Task: estimate the an optimally tuned hybrid (PBE-based, with a spin-orbit correction) result for Ca7Cd2Se3S6 (P-3m1).
Answer: calculated E_g^dir − E_g (optimally tuned hybrid) 0.36 eV

Q: What does an optimally tuned hybrid (PBE-based, with a spin-orbit correction) give for β-GaInO3?
A: The calculated E_g^dir − E_g (optimally tuned hybrid) is 0.05 eV.

Q: What does an optimally tuned hybrid (PBE-based, with a spin-orbit correction) give for AlGaTe2 (No. 8)?
A: The calculated E_g^dir − E_g (optimally tuned hybrid) is 0.07 eV.

Q: What does an optimally tuned hybrid (PBE-based, with a spin-orbit correction) give for Cs2F5OSb (No. 8)?
A: The calculated E_g^dir − E_g (optimally tuned hybrid) is 0.00 eV.

Q: What does an optimally tuned hybrid (PBE-based, with a spin-orbit correction) give for AlO4RbTi (No. 33)?
A: The calculated E_g^dir − E_g (optimally tuned hybrid) is 0.00 eV.

Task: estimate the an optimally tuned hybrid (PBE-based, with a spin-orbit correction) result for half-Heusler NbRuSb (No. 216).
Answer: calculated E_g^dir − E_g (optimally tuned hybrid) 1.04 eV

Q: What does an optimally tuned hybrid (PBE-based, with a spin-orbit correction) give for LiInO2 (lithium indate) (No. 166)?
A: The calculated E_g^dir − E_g (optimally tuned hybrid) is 0.14 eV.

Task: estimate the an optimally tuned hybrid (PBE-based) result for C4MgOSi4 (No. 160).
Answer: calculated E_g^dir − E_g (optimally tuned hybrid) 1.08 eV, tuned fraction of short-range exact exchange 23.7 % and quadratic spread of the Wannier function used to tune the functional 1.99 Å²